DFT results

Si(100)-(2×1), with one H on each dimer atom, carrying the product of Ru(PhEt)(Et-chd) → Ru(PhEt)* + Et-chd, reaction RuH(PhEt)* + H2 → RuH2(PhEt·H)*, 1.18 nm² cell | rev-vdW-DF2//r²SCAN+rVV10 (remark: not checked against measurements; a lower path may exist; the precursor's own reaction is doubtful) | E$_a$ from the adsorbed state: 1.32 eV | transition-state energy referenced to the reactants at infinite separation: 1.23 eV
β-Si$_3$N$_4$(0001) with 6.0 OH/nm² and 6.0 NH/nm², reaction N-H* + Mo(PhEt)2 → N-Mo(PhEt)(PhEt·H)* (Mo(PhEt)2 = bis(ethylbenzene)molybdenum), lateral cell area: 1.50 nm² | optB88-vdW//r²SCAN+rVV10 (remark: r2SCAN+rVV10 missed its lab check on barriers; a lower path may exist; a structure isn't fully relaxed; its electronic state is in doubt; the slab has a lower form) | E$_a$ from the adsorbed state: 4.77 eV | transition-state energy referenced to the reactants at infinite separation: 3.67 eV